Al substituting for Ge in SnGeSi6 (space group P3m1) (1 in 4) was studied in HSE06, where its substitutional energy equals 0.61 eV. Within rev-vdW-DF2, the (101) surface plane of Ag9Cu (space group P4/m, tetragonal) (slab thickness = 10.1 Å) (remark: doubtful: it includes the strain energy of another functional's geometry) is found to have a surface energy per unit area of 1.23 J/m². Within PBEsol, the neutral C self-interstitial in Hf6CN2 (space group P-31m, trigonal) (supercell of 27 atoms) is found to have an average DOS within approximately ±0.4 eV of the Fermi level of 0.555 states/eV per atom. Within r2SCAN, a Ga atom occupying a Nb lattice site in rhombohedral LiNbO3 (space group R3c, rhombohedral) (1/8 substitution) is found to have a unit cell dimension a of 5.108 angstrom, a lattice parameter c of 13.94 angstrom, a mean dopant-site bond length (CN = 6) of 1.978 angstrom and a relative variation of the volume per atom of -0.483 %. Within SOGGA11, TaWMo2S8 (space group Pm) is found to have an average DOS within approximately ±0.4 eV of the Fermi level of 0.251 states/eV per atom. Within r2SCAN, Si substituting for Al in Fe5Al3 (space group Im-3m) (1 in 12) (remark: doubtful: the cells may differ in a second way, such as a distortion that only some of them made, so their differences needn't come from the stated change) is found to have an average DOS within approximately ±0.4 eV of the Fermi level of 0.693 states/eV per atom, a spin polarisation in the vicinity of the Fermi level of -46.10 %, a net spin magnetization integrated over the cell of 47.38 μ_B and a largest atomic spin magnetic moment of 2.751 μ_B. A Sb atom occupying an In lattice site in L12 Pt3In (space group Pm-3m, cubic) (1/8 substitution) was studied in PBEsol, where its average DOS within approximately ±0.4 eV of the Fermi level equals 0.623 states/eV per atom. The (100) surface plane of SrAgAl2Si (space group Imm2, orthorhombic) (slab thickness = 6.3 Å) was studied in r2SCAN, where its surface energy per unit area equals 1.09 J/m². Within LDA+U, BaNiO2 (space group P3_121, trigonal) is found to have a theoretical VBM–CBM gap of 1.12 eV. The (101) surface of CoIn2 (space group I4/mcm) (4.2 Å film) was studied in HSE06, where its conduction band minimum below the vacuum level equals 3.80 eV. Within r2SCAN+SOC, In substituting for Al (next to 2 P and 2 Sb) in Ga4Al2P3Sb3 (space group Cm) (1 in 6) is found to have a substitutional energy of 0.30 eV. A 2D form of ordered Hf0.8Zr0.2S0.8Se1.2 (space group Cm, monoclinic) (1L nanosheet) was studied in HISS, where its theoretical lowest direct bandgap equals 1.827 eV. Within r2SCAN, the (110) surface plane of Ta2AuAl (space group P4/mmm, tetragonal) (slab thickness = 4.0 Å) is found to have a mean distance to the closest neighbouring atom of 2.750 angstrom, a distance between the top and bottom atomic planes of the slab of 2.047 angstrom and a minimum nearest-neighbour distance of 2.722 angstrom. N substituting for S in LaSF (space group P4/nmm) (1 in 8) was studied in r2SCAN+D3(BJ)-ATM, where its net spin magnetization integrated over the cell equals 1 μ_B and its largest atomic spin magnetic moment equals 0.872 μ_B. Within r2SCAN, Hf4Ti4NiPd3 (space group Pm, monoclinic) is found to have a D_calc of 9.947 g cm⁻³, a mean distance to the closest neighbouring atom of 2.543 angstrom, a unit cell dimension a of 6.444 angstrom, a unit cell dimension b of 4.354 angstrom, a lattice parameter c of 7.637 angstrom and a lattice angle β of the conventional cell of 90.17 deg. The (001) surface plane of HfAg (space group P4/nmm, tetragonal) (slab thickness = 6.5 Å) was studied in rev-vdW-DF2, where its average DOS within approximately ±0.2 eV of the Fermi level equals 2.018 states/eV per atom. A (100) slab of Rh2CoSe6 (slab thickness of about 9 Å, indexed in the ordered cell, Se atoms nearest the surface replaced with S) was studied in optB88-vdW (remark: doubtful: the average over energy may be far from the value at the Fermi level itself, and can even change the other way), where its average DOS within approximately ±0.2 eV of the Fermi level equals 0.745 states/eV per atom. Within HSE06, a (110) slab of GaN (thickness ≈ 8 Å, Sc substituted for the outermost Ga) is found to have a conduction band minimum below the vacuum level of 1.90 eV. Within r2SCAN+D4, a P atom occupying a Se lattice site in AuGaSe2 (space group P4_2/m, tetragonal) (1/16 substitution) (remark: doubtful: it relaxed to a cell whose proportions differ from the given one's by over 8%) is found to have a substitutional energy of 1.76 eV. A (110) slab of BaCa2Mg (slab thickness of about 12 Å, indexed in the ordered cell, Ca atoms nearest the surface replaced with Li) was studied in HSE06, where its theoretical VBM–CBM gap equals 0.00 eV. Within SCAN+rVV10, the (100) surface plane of Th2NSbO (space group I-4m2, tetragonal) (slab thickness = 8.0 Å) (remark: doubtful: it includes the strain energy of another functional's geometry) is found to have a surface energy per unit area of 1.58 J/m². The (010) surface plane of CsAsH2 (space group Cm, monoclinic) (slab thickness = 5.9 Å) was studied in WC, where its ionisation energy equals 3.18 eV. Within MACE-MPA-0 (machine-learned potential), Sr4TaSbN2O6 (space group Amm2, orthorhombic) is found to have an average volume per atom of 15.2 A^3/atom. In4Ga3P6As (space group R3m, rhombohedral) was studied in HSE06, where its theoretical largest energy gap near the Fermi level equals 1.048 eV and its theoretical HOMO-LUMO energy gap ΔE_HL equals 1.048 eV.